cesium silver iron chloride (Cs2AgFeCl6) [Fm-3m]; DFT-PBEsol (remark: not the ground state); average volume per atom 26 Å³/atom